Calculated properties

KSbSeS (P1) was studied in r²SCAN+rVV10, where its magnetic moment equals 0.0 μB/atom.